{"compound": "gas-phase dissociative ionization e⁻ + Co(MeCp)(CO)2 → Co(MeCp)(CO) + CO⁺ + 2 e⁻", "method": "r2SCAN-D4//ωB97X-D3(BJ)", "remark": "not checked against measurements; the double hybrid and the other functionals disagree", "reaction threshold energy from thermochemistry at 0 K [eV]": 15.84}
{"compound": "dissociative attachment of a free electron to an isolated CoBr molecule producing Co and Br⁻", "method": "B2GP-PLYP-D3(BJ)//ωB97X-D3(BJ)", "remark": "not checked against measurements; the double hybrid and the other functionals disagree; spin-contaminated; an electronic state is unsure", "reaction threshold energy from thermochemistry at 0 K [eV]": -0.56}
{"compound": "gas-phase DEA channel Ge(NH2) + e⁻ → Ge⁻ + NH2", "method": "B2GP-PLYP-D3(BJ)//ωB97X-D3(BJ)", "remark": "not checked against measurements", "reaction threshold energy from thermochemistry at 0 K [eV]": 2.48}
{"compound": "gas-phase dissociative electron attachment e⁻ + BCl3(OMe2) → BCl2(OMe2)⁻ (as loosely held pieces) + Cl", "method": "PBE0-D3(BJ)//ωB97X-D3(BJ)", "remark": "not checked against measurements", "reaction threshold energy from thermochemistry at 0 K [eV]": 2.75}
{"compound": "process SnHF2(g) + e⁻ → SnHF(g) + F⁺(g) + 2e⁻", "method": "ωB97M-V//ωB97X-D3(BJ)", "remark": "not checked against measurements", "reaction threshold energy from thermochemistry at 0 K [eV]": 20.91}
{"compound": "gas-phase dissociative ionization e⁻ + Fe(CO)4(CNMe) → Fe(CO)3(CNMe) + CO⁺ + 2 e⁻", "system": "CNMe: methyl isocyanide", "method": "ωB97M-V//ωB97X-D3(BJ)", "remark": "the double hybrid and the other functionals disagree; a ground state's spin is unsure", "reaction threshold energy from thermochemistry at 0 K [eV]": 15.52}
{"compound": "process e⁻ + Re(OH)4 → Re(OH)3 + OH⁻ (dissociative attachment, gas phase)", "method": "PBE0-D3(BJ)//ωB97X-D3(BJ)", "remark": "not checked against measurements", "reaction threshold energy from thermochemistry at 0 K [eV]": 1.71}
{"compound": "process e⁻ + SiF2(OH)2 → SiF2(OH) + OH⁻ (dissociative attachment, gas phase)", "method": "r2SCAN-D4//ωB97X-D3(BJ)", "remark": "not checked against measurements", "reaction threshold energy from thermochemistry at 0 K [eV]": 4.05}
{"compound": "electron-induced ion-pair dissociation of gaseous BH(AsH3) into AsH3⁺ and BH⁻", "method": "PBE0-D3(BJ)//ωB97X-D3(BJ)", "remark": "not checked against measurements; a ground state's spin is unsure; a species has a lower, rearranged form; the neutral has a lower form", "reaction threshold energy from thermochemistry at 0 K [eV]": 10.15}
{"compound": "the gas-phase dissociative electron attachment e⁻ + Pt(O2CH) → Pt + O2CH⁻", "method": "B2GP-PLYP-D3(BJ)//ωB97X-D3(BJ)", "remark": "not checked against measurements; a ground state's spin is unsure", "reaction threshold energy from thermochemistry at 0 K [eV]": -0.47}
{"compound": "the gas-phase dissociative ionization e⁻ + Al(NCO) → Al⁺ + NCO + 2 e⁻", "method": "r2SCAN-D4//ωB97X-D3(BJ)", "remark": "not checked against measurements", "reaction threshold energy from thermochemistry at 0 K [eV]": 11.30}
{"compound": "gas-phase dissociative ionization e⁻ + IrCp(PH3) → IrCp⁺ + PH3 + 2 e⁻", "method": "ωB97M-V//ωB97X-D3(BJ)", "remark": "not checked against measurements", "reaction threshold energy from thermochemistry at 0 K [eV]": 8.69}